Within DFT-LDA, NiAlMoW5 (space group Pmm2, no. 25) is found to have a density of states within about 0.4 eV of the Fermi energy of 0.674 states/eV per atom.
Within PET-OMat-S (machine-learned potential), Ag substituting for Hg in β-HgS (space group F-43m, no. 216) (site fraction 1/27) is found to have a ΔE_sub of 0.43 eV.